Relaxed structures from a DFT study of these cases:
- N on O's site with added H near the interface of amorphous Al2O3 on amorphous InGaZn4O7
- N on O's site near the interface of amorphous Al2O3 on amorphous InGaZn4O7

They can include metastable forms and reference structures, such as a clean host or a free molecule. Learned potentials proposed many of the starting structures, and made any amorphous part.

A periodic cell (Al52Ga11HIn11NO154Zn44, charge +1, net moment 1 μB), relaxed in HSE06:
274
Lattice="11 0 0 0 11 0 0 0 25.5228" pbc="T T T"
Al 3.63 1.352 0.033
Zn 3.583 4.395 0.038
Zn 0.566 1.347 0.178
O 5.532 3.894 0.157
O 8.568 7.763 0.163
Al 10.698 4.592 0.334
Zn 2.247 6.979 0.362
Zn 10.524 7.912 0.415
Zn 5.1 8.642 0.367
Ga 6.652 0.5 0.494
O 7.005 9.73 0.568
In 7.583 5.829 0.656
O 3.21 8.846 0.767
Zn 8.63 2.3 1.402
O 3.009 5.616 1.42
O 6.026 7.205 1.411
O 3.972 1.871 1.688
O 10.444 1.561 1.82
O 6.883 1.364 2.098
O 7.788 3.985 2.052
O 10.88 4.484 2.118
O 0.884 7.604 2.086
In 7.757 8.453 2.104
In 5.741 3.2 2.25
Zn 4.477 6.527 2.366
O 8.678 6.594 2.548
Zn 1.378 5.703 2.567
Zn 2.381 8.901 2.604
Zn 10.713 10.902 2.78
O 9.547 9.359 2.946
Ga 3.071 0.967 3.037
O 1.689 10.689 3.04
Zn 0.348 2.798 3.151
O 4.9 4.881 3.293
Zn 10.501 7.691 3.522
In 8.955 4.827 3.629
O 3.81 7.915 3.612
O 6.971 9.579 3.634
O 4.413 0.014 3.833
Zn 6.324 0.64 3.842
O 2.192 2.446 3.798
O 5.546 2.543 4.354
O 1.978 5.456 4.441
Zn 5.296 8.947 4.43
In 3.474 3.858 4.602
Ga 8.656 10 4.594
O 10.226 3.4 4.686
O 10.289 0.157 4.781
Zn 5.779 5.722 4.825
O 0.949 8.387 4.851
O 9.978 6.313 5.022
Zn 2.63 7.305 5.069
Zn 1.062 10.34 5.116
O 7.681 0.419 5.35
O 7.598 5.012 5.275
O 6.37 7.37 5.554
Zn 4.267 0.482 5.712
In 0.404 4.833 5.73
O 8.941 8.63 5.798
Zn 9.425 1.537 5.928
Ga 8.145 6.856 5.905
O 4.651 4.643 6.071
O 2.411 0.225 6.203
In 6.457 3.223 6.172
O 5.073 9.74 6.194
In 10.775 7.95 6.574
O 1.8 3.578 6.697
O 3.262 7.709 6.844
Zn 6.632 10.797 6.893
O 5.379 1.458 7.015
Zn 1.504 1.664 6.999
O 8.197 2.455 7.14
Zn 5.339 8.118 7.21
O 0.571 6.161 7.417
Zn 2.798 9.582 7.422
O 10.707 1.46 7.609
O 0.785 9.413 7.551
O 8.729 6.881 7.734
Zn 4.688 5.119 7.952
O 6.257 4.038 8.187
Zn 2.323 6.804 8.238
O 6.777 9.641 8.431
Zn 9.7 2.848 8.548
Ga 1.964 3.833 8.54
O 5.605 6.753 8.528
Zn 4.231 1.189 8.558
Zn 0.055 10.811 8.634
Zn 6.999 2.359 8.787
Zn 7.317 5.617 8.824
Zn 10.248 5.717 8.932
O 3.845 10.307 8.917
O 2.582 2.141 8.956
O 3.126 5.114 9.122
In 8.336 8.505 9.119
O 8.799 4.456 9.359
O 0.403 4.016 9.45
O 9.53 10.1 9.702
O 5.684 1.395 9.916
O 2.402 7.712 9.889
O 8.563 2.024 10.082
Zn 5.72 10.249 10.057
O 10.467 7.107 10.265
O 1.178 10.958 10.26
O 7.543 7.087 10.408
Zn 5.539 7.298 10.373
In 2.854 9.622 10.669
Ga 8.583 0.348 10.812
In 2.138 1.687 10.995
Ga 8.434 3.662 11.113
Ga 1.096 7.26 11.056
Zn 3.483 5.127 11.158
O 4.768 8.867 11.224
O 7.198 10.348 11.34
Ga 5.451 2.421 11.4
O 6.616 3.873 11.355
Zn 0.393 4.396 11.402
Zn 10.815 9.963 11.39
O 3.769 3.209 11.63
Zn 8.998 6.933 11.699
O 3.429 0.31 11.864
O 9.588 4.936 11.87
O 4.928 6.17 11.923
O 1.71 5.772 12.065
O 1.204 8.787 12.07
O 9.795 0.386 12.182
O 0.739 2.653 12.183
O 9.37 8.582 12.694
Zn 6.411 5.27 12.752
O 8.475 2.611 12.895
Zn 4.753 7.905 12.931
Zn 7.747 9.589 13.021
O 5.681 1.501 13.072
Ga 10.191 1.94 13.129
Al 4.13 0.546 13.436
O 7.912 6.141 13.676
Zn 10.994 8.572 13.698
Zn 4.239 3.375 13.77
Zn 9.602 5.229 13.823
Al 1.946 6.069 13.972
O 3.105 7.452 13.991
Ga 7.1 2.364 14.109
O 6.324 8.333 14.109
Zn 1.574 2.633 14.179
O 3.278 1.744 14.31
N 6.095 4.002 14.347
O 2.686 4.463 14.261
O 0.216 6.663 14.257
O 0.209 1.21 14.421
O 10.544 3.724 14.416
O 4.208 9.988 14.364
O 7.224 10.64 14.613
O 1.24 9.595 14.847
Al 7.526 7.3 14.987
Al 2.858 8.91 14.976
H 4.185 6.391 15.209
Al 5.794 9.784 15.257
Al 0.358 10.965 15.57
O 7.834 1.879 15.779
O 8.99 7.788 15.879
Al 8.128 0.172 15.998
O 4.298 5.783 15.958
O 1.831 6.014 16.033
O 9.706 10.39 15.962
Al 10.762 3.771 16.128
Al 2.893 4.419 16.133
Al 5.98 4.751 16.088
Al 0.202 6.711 16.077
O 4.632 3.373 16.202
O 6.68 6.409 16.222
O 1.491 3.231 16.265
O 5.344 0.201 16.546
O 10.145 5.416 16.627
O 3.153 8.385 16.628
O 6.345 8.921 16.705
O 7.475 4.188 16.985
Al 9.692 8.94 16.984
O 0.915 0.518 17.058
Al 4.855 1.825 17.089
O 0.309 8.196 17.075
O 9.87 2.881 17.279
Al 1.614 1.978 17.545
Al 7.986 2.535 17.523
Al 3.416 6.521 17.464
Al 8.632 5.353 17.616
O 7.735 0.011 17.739
Al 6.395 7.462 17.794
O 3.301 1.551 17.916
O 3.083 4.746 17.901
Al 1.879 8.678 17.868
Al 6.073 10.263 17.984
O 6.181 2.376 18.184
O 4.987 6.538 18.406
O 7.772 6.591 18.546
O 2.357 7.212 18.66
O 9.472 9.437 18.674
O 2.23 10.061 18.848
O 1.114 2.946 18.924
O 8.784 1.907 19.099
Al 10.209 3.067 19.133
O 5.943 8.817 19.067
Al 8.935 0.145 19.249
O 9.198 4.587 19.157
O 5.102 0.158 19.326
Al 3.344 0.371 19.254
Al 2.521 4.196 19.48
Al 5.752 3.106 19.717
O 6.453 4.707 20.047
O 3.952 3.118 20.083
O 1.143 5.287 20.076
Al 5.185 5.94 20.07
O 0.724 8.436 20.147
Al 9.997 8.531 20.077
Al 8.169 5.642 20.175
O 10.674 0.261 20.256
Al 2.01 6.966 20.364
Al 1.184 10.167 20.43
O 9.301 7.031 20.463
O 3.567 5.582 20.624
Al 5.033 8.651 20.576
O 7.755 10.804 20.561
O 2.449 0.449 20.787
Al 6.112 0.358 20.882
O 10.556 3.013 20.952
O 3.306 8.337 20.982
O 5.905 2.084 21.141
O 5.855 7.162 21.176
Al 0.589 4.348 21.43
Al 10.758 1.414 21.684
O 9.531 9.205 21.659
O 5.291 9.994 21.657
Al 4.25 2.648 21.84
O 2.213 3.755 22.042
O 8.384 5.56 22.03
O 1.839 6.639 22.145
Al 9.031 7.308 22.196
Al 8.407 10.492 22.233
O 0.945 10.104 22.354
O 9.24 1.129 22.524
Al 3.294 5.338 22.509
Al 2.358 0.336 22.582
O 3.968 1.159 22.763
O 4.726 4.093 22.807
Al 2.987 8.073 22.753
O 1.077 1.627 22.944
O 6.837 0.336 22.974
O 10.798 4.814 22.958
O 7.633 7.949 22.999
Al 5.981 7.222 23.079
O 4.22 6.83 23.151
Al 8.968 4.59 23.342
O 10.446 7.5 23.267
O 7.568 3.389 23.392
Al 10.618 9.32 23.367
Al 5.068 10.571 23.383
Al 7.903 1.668 23.54
O 3.257 9.857 23.479
Al 0.826 6.359 23.655
Al 1.659 3.274 23.776
O 8.963 9.954 23.897
Al 6.053 4.226 23.993
O 2.287 5.094 24.082
O 5.755 8.873 24.08
O 6.546 5.887 24.205
O 1.946 7.875 24.215
Al 7.702 8.892 24.55
O 3.029 2.741 24.759
Al 2.126 9.579 25
O 5.055 0.415 25.074
O 0.405 3.175 25.097
O 9.087 4.748 25.12
O 0.305 9.546 25.073
O 8.017 1.477 25.261
O 0.353 6.159 25.417
O 2.185 0.326 25.504

A periodic cell (Al52Ga11HIn11NO154Zn44), relaxed in HSE06:
274
Lattice="11 0 0 0 11 0 0 0 25.5228" pbc="T T T"
Al 3.619 1.354 0.027
Zn 3.567 4.399 0.041
Zn 0.556 1.347 0.195
O 5.519 3.898 0.162
O 8.556 7.759 0.162
Al 10.686 4.592 0.336
Zn 2.225 6.994 0.382
Zn 10.51 7.913 0.435
Zn 5.085 8.639 0.367
Ga 6.642 0.498 0.494
O 6.995 9.729 0.565
In 7.569 5.823 0.664
O 3.198 8.852 0.77
Zn 8.621 2.292 1.416
O 2.992 5.618 1.422
O 6.008 7.202 1.409
O 3.958 1.868 1.683
O 10.434 1.556 1.829
O 6.869 1.364 2.096
O 7.775 3.977 2.059
O 10.866 4.482 2.119
O 0.871 7.604 2.091
In 7.746 8.45 2.101
In 5.721 3.198 2.257
Zn 4.462 6.526 2.373
O 8.653 6.585 2.542
Zn 1.363 5.702 2.576
Zn 2.367 8.912 2.619
Zn 10.739 10.894 2.804
O 9.538 9.363 2.927
Ga 3.054 0.963 3.039
O 1.687 10.694 3.002
Zn 0.34 2.792 3.155
O 4.88 4.879 3.299
Zn 10.492 7.705 3.543
In 8.947 4.824 3.632
O 3.795 7.914 3.614
O 6.953 9.579 3.62
O 4.407 0.014 3.821
Zn 6.31 0.64 3.84
O 2.185 2.454 3.788
O 5.54 2.543 4.354
O 1.968 5.459 4.441
Zn 5.282 8.947 4.431
In 3.452 3.859 4.627
Ga 8.637 10.005 4.573
O 10.215 3.388 4.688
O 10.272 0.152 4.781
Zn 5.763 5.721 4.829
O 0.92 8.366 4.862
O 9.975 6.288 5.013
Zn 2.609 7.312 5.074
O 7.67 0.421 5.334
O 7.587 5.019 5.274
Zn 0.969 10.298 5.291
O 6.353 7.372 5.551
Zn 4.266 0.492 5.701
In 0.397 4.825 5.734
O 8.936 8.611 5.732
Zn 9.426 1.55 5.917
Ga 8.125 6.859 5.9
O 4.65 4.641 6.076
O 2.42 0.237 6.19
In 6.456 3.217 6.175
O 5.072 9.75 6.187
In 10.731 7.912 6.602
O 1.822 3.594 6.675
O 3.261 7.726 6.84
Zn 6.63 10.815 6.893
O 5.375 1.462 7.005
Zn 1.538 1.673 7.024
O 8.189 2.44 7.133
Zn 5.357 8.145 7.226
O 0.578 6.152 7.423
O 0.746 9.491 7.415
Zn 2.813 9.594 7.414
O 10.719 1.477 7.581
O 8.773 6.93 7.712
Zn 4.709 5.125 7.959
O 6.276 4.045 8.174
Zn 2.346 6.789 8.229
O 6.769 9.632 8.412
Zn 9.708 2.849 8.53
Ga 1.993 3.839 8.53
O 5.632 6.758 8.518
Zn 4.25 1.188 8.567
Zn 0.066 10.831 8.624
Zn 7.003 2.376 8.813
Zn 7.335 5.614 8.849
O 2.571 2.119 8.887
O 3.847 10.305 8.91
Zn 10.277 5.713 8.972
O 3.144 5.126 9.11
In 8.333 8.524 9.143
O 8.825 4.455 9.329
O 0.436 4.013 9.448
O 9.551 10.109 9.671
O 2.368 7.742 9.849
O 5.698 1.377 9.92
O 8.587 2.02 10.058
Zn 5.733 10.256 10.068
O 1.186 10.95 10.239
O 10.479 7.11 10.293
O 7.568 7.079 10.396
Zn 5.56 7.281 10.374
In 2.867 9.617 10.674
Ga 8.615 0.353 10.806
In 2.157 1.685 10.965
Ga 8.447 3.651 11.108
Ga 1.12 7.253 11.066
Zn 3.522 5.08 11.2
O 4.786 8.86 11.213
O 6.625 3.87 11.267
O 7.257 10.295 11.302
Ga 5.44 2.438 11.406
Zn 0.425 4.39 11.404
Zn 10.82 9.934 11.39
O 3.729 3.16 11.477
Zn 8.988 6.947 11.745
O 9.617 4.914 11.844
O 3.427 0.295 11.86
O 4.963 6.16 11.903
O 1.741 5.769 12.073
O 1.252 8.785 12.072
O 9.841 0.406 12.155
O 0.771 2.651 12.181
O 9.444 8.662 12.639
Zn 6.434 5.226 12.791
O 8.504 2.602 12.859
Zn 4.776 7.875 12.923
O 5.716 1.477 13.036
Zn 7.779 9.594 13.022
Ga 10.22 1.949 13.117
Al 4.165 0.551 13.411
O 8.032 6.279 13.585
Zn 0.032 8.574 13.697
Zn 9.603 5.22 13.801
Al 1.974 6.054 13.988
O 3.128 7.442 13.999
Ga 7.117 2.468 14.089
Zn 1.621 2.652 14.148
Zn 4.363 3.334 14.071
O 6.33 8.325 14.103
O 3.305 1.725 14.313
N 6.146 4.055 14.295
O 2.701 4.444 14.291
O 0.25 6.674 14.263
O 4.223 9.989 14.349
O 0.238 1.236 14.424
O 10.549 3.736 14.412
O 7.241 10.604 14.621
O 1.262 9.61 14.849
Al 7.55 7.298 14.964
Al 2.878 8.916 14.963
H 4.19 6.38 15.226
Al 5.798 9.772 15.246
Al 0.377 10.983 15.563
O 7.843 1.883 15.763
O 8.987 7.816 15.884
Al 8.138 0.182 15.981
Al 5.982 4.712 16.023
O 4.309 5.782 15.982
O 9.723 10.411 15.956
Al 10.762 3.772 16.122
O 1.841 6.019 16.058
Al 0.209 6.71 16.079
Al 2.895 4.404 16.185
O 6.721 6.383 16.203
O 1.483 3.231 16.289
O 4.552 3.367 16.304
O 5.334 0.2 16.553
O 10.134 5.422 16.62
O 3.157 8.4 16.623
O 6.301 8.902 16.703
O 7.454 4.169 16.995
Al 9.702 8.961 16.977
O 0.912 0.515 17.07
Al 4.831 1.817 17.12
O 0.311 8.203 17.071
O 9.869 2.885 17.278
Al 7.979 2.525 17.51
Al 3.401 6.527 17.471
Al 1.601 1.978 17.565
Al 8.605 5.352 17.593
O 7.736 10.991 17.725
Al 6.389 7.446 17.777
Al 1.881 8.692 17.846
O 3.047 4.777 17.945
O 3.279 1.531 17.952
Al 6.065 10.249 17.971
O 6.183 2.344 18.202
O 4.974 6.555 18.416
O 7.758 6.584 18.547
O 2.349 7.239 18.666
O 9.484 9.442 18.676
O 1.101 2.945 18.949
O 2.204 10.053 18.865
O 8.784 1.899 19.089
Al 10.196 3.073 19.128
O 9.186 4.59 19.146
O 5.963 8.815 19.074
Al 8.929 0.141 19.24
O 5.086 0.136 19.329
Al 3.329 0.349 19.27
Al 2.508 4.202 19.509
Al 5.748 3.103 19.714
O 3.949 3.12 20.097
O 6.441 4.705 20.05
O 1.123 5.302 20.088
Al 5.173 5.939 20.068
Al 9.988 8.531 20.081
Al 8.158 5.642 20.164
O 0.71 8.43 20.189
O 10.669 0.261 20.27
Al 1.994 6.978 20.367
Al 1.171 10.161 20.448
O 9.285 7.034 20.461
O 3.557 5.582 20.633
Al 5.037 8.647 20.572
O 7.753 10.809 20.561
O 2.443 0.433 20.805
Al 6.104 0.348 20.865
O 10.528 3.023 20.957
O 3.309 8.337 20.988
O 5.904 2.074 21.14
O 5.846 7.155 21.182
Al 0.563 4.357 21.433
Al 10.745 1.424 21.684
O 9.517 9.204 21.663
O 5.296 9.989 21.659
Al 4.261 2.639 21.842
O 2.188 3.767 22.038
O 8.376 5.558 22.026
O 1.834 6.644 22.152
Al 9.021 7.306 22.194
Al 8.4 10.496 22.236
O 0.934 10.104 22.377
O 9.232 1.132 22.532
Al 3.279 5.336 22.509
Al 2.347 0.336 22.598
O 3.963 1.157 22.77
O 4.714 4.087 22.812
Al 2.985 8.069 22.758
O 1.067 1.635 22.94
O 6.833 0.333 22.987
O 10.782 4.818 22.967
O 7.624 7.944 23.003
Al 5.973 7.217 23.079
O 4.213 6.822 23.16
Al 8.952 4.593 23.345
O 10.435 7.499 23.267
O 7.554 3.387 23.397
Al 10.607 9.316 23.378
Al 5.064 10.568 23.382
Al 7.894 1.668 23.547
O 3.255 9.851 23.48
Al 0.818 6.362 23.661
Al 1.646 3.277 23.774
O 8.954 9.952 23.901
Al 6.04 4.224 23.999
O 2.274 5.093 24.084
O 5.747 8.868 24.082
O 6.542 5.882 24.205
O 1.94 7.873 24.221
Al 7.691 8.89 24.551
O 3.021 2.746 24.756
Al 2.115 9.577 24.999
O 5.046 0.415 25.074
O 0.397 3.174 25.102
O 9.074 4.745 25.124
O 0.294 9.537 25.083
O 8.01 1.478 25.267
O 0.339 6.16 25.421
O 2.172 0.332 25.468

A periodic cell (Al52Ga11HIn11NO154Zn44), relaxed in HSE06:
274
Lattice="11 0 0 0 11 0 0 0 25.5228" pbc="T T T"
Al 3.622 1.354 0.027
Zn 3.581 4.405 0.032
Zn 0.549 1.338 0.151
O 5.526 3.894 0.161
O 8.553 7.758 0.165
Al 10.688 4.592 0.333
Zn 2.234 6.981 0.363
Zn 10.511 7.91 0.402
Zn 5.089 8.64 0.37
Ga 6.648 0.502 0.497
O 7.005 9.734 0.57
In 7.567 5.825 0.656
O 3.204 8.848 0.771
Zn 8.617 2.302 1.408
O 2.994 5.616 1.416
O 6.011 7.201 1.421
O 3.958 1.86 1.687
O 10.43 1.551 1.801
O 7.763 3.986 2.046
O 6.874 1.361 2.103
O 10.862 4.474 2.116
O 0.875 7.594 2.076
In 7.743 8.447 2.097
In 5.714 3.19 2.25
Zn 4.459 6.517 2.369
Zn 1.366 5.692 2.559
O 8.674 6.59 2.551
Zn 2.362 8.894 2.6
Zn 10.692 10.886 2.753
O 9.528 9.345 2.928
Ga 3.049 0.95 3.026
O 1.663 10.676 3.022
Zn 0.33 2.777 3.135
O 4.847 4.859 3.289
Zn 10.466 7.662 3.488
In 8.934 4.808 3.618
O 3.786 7.904 3.608
O 6.952 9.575 3.619
Zn 6.293 0.639 3.848
O 2.166 2.427 3.783
O 4.388 10.994 3.82
O 5.536 2.538 4.335
O 1.948 5.439 4.432
Zn 5.294 8.913 4.415
In 3.429 3.831 4.628
Ga 8.629 9.989 4.58
O 10.252 0.141 4.75
O 10.19 3.366 4.666
Zn 5.741 5.679 4.808
O 0.9 8.352 4.825
O 9.956 6.279 5.008
Zn 2.586 7.291 5.045
Zn 0.999 10.299 5.106
O 7.662 0.41 5.342
O 7.568 4.994 5.252
O 6.316 7.335 5.524
Zn 4.212 0.398 5.709
In 0.373 4.794 5.714
O 8.886 8.599 5.77
Zn 9.395 1.543 5.894
Ga 8.09 6.824 5.874
O 4.632 4.615 6.076
O 2.357 0.158 6.181
In 6.42 3.193 6.171
O 5.103 9.706 6.177
In 10.72 7.881 6.539
O 1.792 3.547 6.634
O 3.195 7.712 6.824
Zn 6.609 10.803 6.893
O 5.327 1.434 6.953
Zn 1.489 1.621 6.996
O 8.17 2.453 7.125
Zn 5.232 8.076 7.176
O 0.534 6.111 7.404
O 10.663 1.451 7.548
O 0.671 9.383 7.504
Zn 2.669 9.555 7.458
O 8.705 6.84 7.688
Zn 4.685 5.1 7.966
O 6.25 4.022 8.186
Zn 2.298 6.742 8.211
Zn 4.222 1.136 8.52
Zn 9.7 2.835 8.543
Ga 1.976 3.798 8.489
O 5.589 6.758 8.51
O 6.774 9.724 8.48
Zn 10.943 10.799 8.57
O 2.529 2.062 8.806
Zn 7.022 2.351 8.794
Zn 7.3 5.576 8.867
Zn 10.246 5.683 8.948
O 3.795 10.264 8.886
In 8.28 8.46 9.003
O 3.103 5.09 9.073
O 0.412 3.947 9.418
O 8.803 4.434 9.381
O 9.427 10.054 9.667
O 5.678 1.364 9.844
O 2.389 7.664 9.85
O 8.587 1.995 10.066
Zn 5.724 10.243 10.089
O 1.102 10.907 10.133
O 10.475 7.067 10.274
O 7.526 7.098 10.357
Zn 5.505 7.276 10.377
In 2.812 9.559 10.635
Ga 8.585 0.33 10.814
In 2.064 1.64 10.863
Ga 1.121 7.181 11.059
Ga 8.443 3.628 11.161
O 4.779 8.881 11.224
Zn 10.766 9.782 11.246
Ga 5.379 2.486 11.282
O 3.661 3.112 11.315
O 6.612 3.859 11.302
Zn 3.484 5.045 11.262
Zn 0.397 4.393 11.363
O 7.13 10.546 11.537
Zn 8.937 6.956 11.695
O 3.132 0.196 11.882
O 9.617 4.922 11.892
O 4.943 6.146 11.912
O 1.2 8.738 12.012
O 9.896 0.282 12.09
O 1.727 5.718 12.072
O 0.778 2.666 12.172
H 6.287 0.557 12.331
O 9.432 8.646 12.615
O 5.581 1.195 12.692
O 8.593 2.518 12.813
Zn 6.401 5.243 12.842
Ga 10.285 1.804 12.965
Zn 4.762 7.856 12.976
Zn 7.815 9.577 13.117
Al 4.046 0.439 13.31
O 8.001 6.376 13.551
Zn 0.046 8.591 13.673
Zn 9.713 5.501 13.786
O 3.024 7.562 13.875
Zn 1.775 2.688 14.107
Al 2.085 6.073 14.061
O 6.32 8.366 14.124
O 3.429 1.743 14.211
Zn 4.726 3.121 14.269
O 2.773 4.43 14.253
O 0.276 6.655 14.293
O 4.218 9.999 14.345
O 0.24 1.436 14.445
N 6.378 4.09 14.39
Ga 7.986 3.14 14.501
O 9.773 3.851 14.735
O 7.247 10.624 14.68
O 1.243 9.71 14.773
Al 2.85 8.954 14.938
Al 7.566 7.362 14.977
Al 5.782 9.806 15.284
Al 0.39 0.088 15.525
O 9.033 7.924 15.825
O 7.969 1.927 15.923
Al 8.141 0.221 16.028
O 4.399 5.72 16.044
O 1.921 6.073 16.018
O 9.759 10.502 15.97
Al 3.031 4.445 16.143
Al 5.977 4.851 16.078
Al 0.293 6.744 16.132
O 1.438 3.336 16.22
Al 10.7 3.854 16.215
O 4.564 3.27 16.267
O 6.882 6.431 16.285
O 5.345 0.204 16.587
O 3.178 8.486 16.585
O 6.289 8.911 16.731
O 10.206 5.527 16.774
O 0.997 0.6 17.003
Al 9.76 9.025 16.956
O 7.472 4.203 17.052
O 0.369 8.266 17.052
Al 4.867 1.806 17.181
O 9.918 2.922 17.393
Al 3.505 6.5 17.414
Al 1.624 2.079 17.527
Al 8.012 2.577 17.632
Al 8.599 5.422 17.64
Al 6.423 7.484 17.826
Al 1.951 8.707 17.837
O 7.746 10.975 17.767
O 3.053 4.748 17.941
O 3.286 1.583 17.972
Al 6.074 10.253 17.994
O 6.205 2.367 18.261
O 5.017 6.587 18.46
O 7.773 6.629 18.639
O 2.42 7.236 18.626
O 9.524 9.444 18.679
O 2.205 10.079 18.863
O 1.127 2.962 18.967
O 5.996 8.846 19.116
O 8.803 1.898 19.163
Al 10.219 3.093 19.186
O 9.166 4.59 19.194
Al 8.938 0.134 19.264
O 5.077 0.159 19.331
Al 3.315 0.386 19.269
Al 2.52 4.201 19.5
Al 5.751 3.122 19.765
O 3.956 3.128 20.131
O 6.448 4.715 20.103
O 1.145 5.312 20.085
Al 5.19 5.954 20.094
Al 10.019 8.516 20.081
Al 8.168 5.654 20.211
O 0.743 8.427 20.179
O 10.685 0.263 20.288
Al 2.033 6.979 20.338
Al 1.186 10.163 20.445
O 9.353 7.01 20.502
O 3.571 5.596 20.648
Al 5.046 8.658 20.588
O 7.754 10.805 20.581
O 2.451 0.442 20.819
Al 6.102 0.353 20.856
O 10.559 3.036 20.995
O 3.319 8.345 20.989
O 5.905 2.072 21.178
O 5.855 7.173 21.21
Al 0.588 4.386 21.442
Al 10.757 1.425 21.699
O 9.532 9.205 21.664
O 5.293 10.009 21.669
Al 4.254 2.641 21.868
O 2.196 3.771 22.059
O 8.363 5.583 22.065
O 1.838 6.65 22.146
Al 9.036 7.324 22.214
Al 8.405 10.493 22.245
O 0.951 10.097 22.384
O 9.239 1.133 22.541
Al 3.287 5.348 22.515
Al 2.355 0.332 22.605
O 3.959 1.164 22.802
O 4.715 4.093 22.83
Al 2.982 8.075 22.754
O 6.844 0.324 23.019
O 1.073 1.626 22.965
O 10.788 4.842 22.969
O 7.63 7.963 23.01
Al 5.977 7.23 23.091
O 4.213 6.835 23.174
O 10.44 7.514 23.298
O 7.564 3.393 23.4
Al 8.964 4.597 23.35
Al 10.62 9.328 23.381
Al 5.073 10.576 23.391
Al 7.898 1.671 23.548
O 3.263 9.852 23.49
Al 0.823 6.369 23.657
Al 1.652 3.281 23.78
O 8.971 9.956 23.911
Al 6.05 4.229 24
O 2.28 5.105 24.093
O 5.752 8.874 24.092
O 6.536 5.892 24.22
O 1.936 7.881 24.221
Al 7.697 8.902 24.555
O 3.014 2.751 24.774
Al 2.123 9.579 25.002
O 5.05 0.413 25.088
O 0.39 3.176 25.093
O 9.076 4.748 25.128
O 0.302 9.554 25.094
O 8.013 1.486 25.27
O 0.343 6.157 25.421
O 2.179 0.328 25.491
